Simulation summary

single palladium atom substituted into the iridium lattice 2.2 Å beneath the (111) face by rev-vdW-DF2 (remark: this method missed its lab check on pure metals) → Pd_Ir defect formation energy with chemical potentials from solid Pd and solid Ir 0.38 eV, seg. energy (ref. like site at depth 4.4 Å, negative favors this site) -0.01 eV
one substitutional nickel atom on the molybdenum sublattice 0.1 Å beneath the Mo/Si-terminated (110) facet of tetragonal-phase MoSi2 by BEEF-vdW on rescaled rev-vdW-DF2 geometries (remark: the same calculation in rev-vdW-DF2 missed its lab check on pure metals) → Ni-for-Mo replacement energy (reference states: ferromagnetic solid for Ni, elemental solid for Mo) -0.55 eV, seg. energy (ref. like site at depth 4.6 Å, negative favors this site) -2.71 eV